Simulation summary

- orthorhombic BaW2O6(TeO3) (Pnma): r²SCAN shifted to the HSE06 gap a-axis refractive index at 589 nm 2.11, n (E ∥ b, λ = 589 nm) 2.23, real part of the refractive index for E ∥ c at 589 nm 2.10
- orthorhombic CuAuAl2Te4 (Pmn2_1): r²SCAN+rVV10 shifted to the HSE06 gap a-axis refractive index at 589 nm 3.22, n (E ∥ b, λ = 589 nm) 3.37, real part of the refractive index for E ∥ c at 589 nm 3.42
- rhombohedral Ac3BiSn4O14 (R-3m): r²SCAN shifted to the HSE06 gap n(E ⊥ c) at 589 nm 2.10, real part of the refractive index for E ∥ c at 589 nm 2.07
- BaAgBiS3 (P21/m): r²SCAN shifted to the HSE06 gap+SOC a-axis refractive index at 589 nm 3.15, n(589 nm, E ⊥ ab) 3.24, n (E ∥ b, λ = 589 nm) 3.38
- trigonal La2SiAt2 (P-3m1): r²SCAN shifted to the HSE06 gap+SOC n(E ⊥ c) at 589 nm 2.04, real part of the refractive index for E ∥ c at 589 nm 2.94
- trigonal RbCdAsCl6 (P312): r²SCAN+rVV10 shifted to the HSE06 gap n(E ⊥ c) at 589 nm 1.95, real part of the refractive index for E ∥ c at 589 nm 1.93
- tetragonal Rb2MnCl4F2 (I4/mmm): r²SCAN+U+rVV10 shifted to the HSE06 gap n(E ⊥ c) at 589 nm 2.12, real part of the refractive index for E ∥ c at 589 nm 1.69
- tetragonal RbNaS (P4/nmm): r²SCAN+rVV10 shifted to the HSE06 gap n(E ⊥ c) at 589 nm 1.91, real part of the refractive index for E ∥ c at 589 nm 1.94